Simulation summary

formula; symmetry; case; theory; remark; result
orthorhombic BaCu3O4; Cmmm, no. 65; Si_Cu defect (site 1 of 2), 1 in 12; HSE06; doubtful: the moment doesn't fit the electron count, so bands are partly filled on this k-mesh; "calculated width of the largest electronic gap close to E_F 1.698 eV; calculated E_LUMO − E_HOMO 0.000 eV; net magnetic moment of the simulation cell (spin only) 3.25 Bohr magnetons; maximum atom-resolved spin moment 0.640 Bohr magnetons"
La2AgF8; C2/m; (010) surface, 5.6 Å film; r2SCAN+SOC; -; WF 5.86 eV
orthorhombic AlNbO4; P2_12_12, no. 18; -; r2SCAN; -; heat of formation -3.07 eV atom⁻¹
delafossite PdCoO2; R-3m; Si substituting for Co, 1 in 7; OFR2; -; DOS within ~0.4 eV of E_F 0.353 states/eV per atom
MnSn2O2Cl2; -; atomically thin sheet; PBEsol; -; EA 3.67 eV
hexagonal Ru2IrCo(11-20) surface; P-6m2, no. 187; 4.0 Å film; HSEsol; -; "DOS within ~0.2 eV of E_F 0.426 states/eV per atom; spin polarization near the Fermi level 7.68 %; maximum atom-resolved spin moment 2.240 Bohr magnetons"
monoclinic RhCo3Ni2Al6(001) surface; C2/m, no. 12; 18.3 Å film; HSE06; doubtful: it includes the strain energy of another functional's geometry; surface formation energy 2.03 J/m2
tetragonal Sc2Ni4GaGe3; P-4m2, no. 115; Sn_Ga defect, 1 in 4; rVV10; -; DOS within ~0.4 eV of E_F 0.620 states/eV per atom
trigonal Ti3InS6; P-3m1, no. 164; -; r2SCAN+SOC; -; DOS within ~0.4 eV of E_F 0.371 states/eV per atom
hexagonal TaCo6Si6(10-11) surface; P6/mmm, no. 191; 10.9 Å film; r2SCAN; -; calculated E_g 0.00 eV
tetragonal K2BeGeTe4; I-4, no. 82; V_Te^{×} defect, 32-atom cell, from the pure elements; PBEsol; -; defect formation enthalpy ΔH_f 1.07 eV
orthorhombic MoPd2Ge3(110) surface; Pmc2_1, no. 26; 10.0 Å film; r2SCAN+SOC; doubtful: it includes the strain energy of another functional's geometry; surface formation energy 1.55 J/m2
tetragonal Mg3IrAu2(110) surface; P4/mmm, no. 123; 8.8 Å film; MS0; doubtful; DOS within ~0.2 eV of E_F 0.441 states/eV per atom
trigonal CaMg2PBi; P3m1, no. 156; Mg_Ca^{×} defect, 45-atom cell, from the pure elements; r2SCAN; -; defect formation enthalpy ΔH_f 2.05 eV
triclinic SrAg2BiF8; P-1, no. 2; V_F^{×} defect (next to 1 Ag), 36-atom cell, from the pure elements; SevenNet-l3i5 (machine-learned potential); -; defect formation enthalpy ΔH_f 1.44 eV
Na2Li2HfO4; C2/m; (001) surface, 18.4 Å film; HSE06; -; calculated smallest valence-to-conduction band gap at the same k-point 4.210 eV